{"compound": "SnAl4BaTe8", "space_group": "C2", "method": "PBE0", "net spin moment [μ_B/atom]": 0.00}
{"compound": "Cd2CuTlSb2S6", "space_group": "I-42m", "method": "DFT-r2SCAN", "net spin moment [μ_B/atom]": 0.00}
{"compound": "Ba2K5Te3", "space_group": "R3m", "method": "r2SCAN+rVV10", "net spin moment [μ_B/atom]": 0.00}
{"compound": "Nb3TaSc4O16", "space_group": "Pmm2", "method": "DFT-PBEsol", "net spin moment [μ_B/atom]": 0.00}
{"compound": "Ir2AlO6", "space_group": "Pnnm", "method": "DFT-r2SCAN", "remark": "the magnetic order is undecided", "net spin moment [μ_B/atom]": 0.00}
{"compound": "CoO2", "space_group": "C2/m", "method": "r2SCAN+U", "net spin moment [μ_B/atom]": 0.00}
{"compound": "AgCs", "space_group": "Fm-3m", "method": "r2SCAN+rVV10", "net spin moment [μ_B/atom]": 0.00}
{"compound": "Tl2SrTe2", "space_group": "P4/nmm", "method": "rev-vdW-DF2", "net spin moment [μ_B/atom]": 0.00}
{"compound": "Pd3Cu6Te5", "space_group": "I4/mmm", "method": "vdW-DF-cx", "net spin moment [μ_B/atom]": 0.00}
{"compound": "RhFe3", "space_group": "Fm-3m", "method": "DFT-r2SCAN", "net spin moment [μ_B/atom]": 2.40, "lab value": "Fe0.75Rh0.25 (alloy): saturation moment per atom 2.39 μB (0 K)"}
{"compound": "WNbAgO6", "space_group": "F-43m", "method": "r2SCAN+U", "net spin moment [μ_B/atom]": 0.00}
{"compound": "Rb4Cs2O", "space_group": "I4/mmm", "method": "DFT-r2SCAN", "net spin moment [μ_B/atom]": 0.00}
{"compound": "InGaN2", "space_group": "I-42d", "method": "DFT-r2SCAN", "net spin moment [μ_B/atom]": 0.00}
{"compound": "Be4NiMg", "space_group": "F-43m", "method": "DFT-r2SCAN", "net spin moment [μ_B/atom]": 0.00}
{"compound": "ZrSiTe", "space_group": "P4/nmm", "method": "rev-vdW-DF2", "net spin moment [μ_B/atom]": 0.00}
{"compound": "D03 NiFe3", "method": "DFT-r2SCAN", "net spin moment [μ_B/atom]": 2.35}